First-principles data

* MoBO₃ (P6₃/m): r2SCAN+U mean atomic volume 11.7 Å^3/atom
* Cs₃Ge (P1): DFT (r2SCAN) maximum local moment m_max 0.05 Bohr magnetons, saturation magnetisation μ_0M_s 0.00 T, unsigned degree of spin polarisation at E_F 0.00 %
* RhBO₃ (R3̄c), temperature: 300: Boltzmann equation in r2SCAN direction-averaged lattice contribution to the thermal conductivity at 300 K from Boltzmann transport theory at the r2SCAN level 63.17 W/mK, lowest directional κ_L at 300 K (r2SCAN, phonon BTE) 58.20 W/mK, lattice thermal conductivity anisotropy ratio κ_max/κ_min at 300 K (BTE, r2SCAN) 1.13, r2SCAN BTE mode-averaged phonon linewidth normalized by frequency at 300 K 0.60 %, wave-like tunneling fraction of the lattice thermal conductivity at 300 K from the Boltzmann transport equation with r2SCAN 1.00 %
* Ta3SeS8 (P21/m): DFT (r2SCAN) minimum ħω_p over polarizations 1.11 eV, ratio of the second-largest to the largest principal plasma energy 0.43, planar-surface α_s 55 %, plasmonic FOM (−Re ε/Im ε) at 1064 nm 2.29, reflectivity at 1064 nm 44 %, reflectance difference between polarizations at 1064 nm 78 points